Simulation summary

compound & space group & theory & result \\
\hline
Ir2Zn6Ga & No. 12 & r²SCAN & number of 5d electrons per iridium atom in filled states 8.5; band center ε_5d − EF of occupied Ir states -2.85 eV; number of 3d electrons per zinc atom in filled states 10; band center ε_3d − EF of occupied Zn states -7.81 eV; number of 4s electrons per gallium atom in filled states 1.4; band center ε_4s − EF of occupied Ga states -7.81 eV \\
Ba2GaRuO6 & No. 225 & r²SCAN & atomic volume 12.7 A^3/atom \\
Mn6Ga5Al & No. 65 & r²SCAN & manganese 3d density of states at the Fermi energy per eV per manganese atom 0.40; gallium 4s density of states at the Fermi energy per eV per gallium atom 0.007; gallium 4p density of states at the Fermi energy per eV per gallium atom 0.19; aluminum 3p density of states at the Fermi energy per eV per aluminum atom 0.17 \\
Tm2Co12P7 & P-6 & r²SCAN & g(EF) 0.38 per eV per atom \\
Al2MoF9 & No. 164 & r²SCAN+U & abs(CQ) for Mo 1.18 MHz; Mo NQR frequency ν_NQR (highest line) 0.353 MHz \\
CaLaMg & No. 107 & r²SCAN & imaginary dielectric function ε2 (interband only) at 3 eV 7.6; imaginary dielectric function ε2 (interband only) at 5 eV 2.4 \\
CoSn & No. 12 & r²SCAN & nearest-neighbour Co–Sn distance 2.53 angstrom; minimum Co–Co interatomic distance 2.56 angstrom \\
PdPtF6 & P21/c & r²SCAN shifted to the HSE06 gap & direct absorption edge (α = 1 μm⁻¹) 3.56 eV; theoretical absorption onset relative to the band gap 0.49 eV; direct absorption edge (α = 10 μm⁻¹) 3.97 eV; coefficient of direct absorption for 589 nm light 0.00 per μm; limiting efficiency of a 0.5-micrometre-thick solar cell based on the direct absorption spectrum 1.0 % \\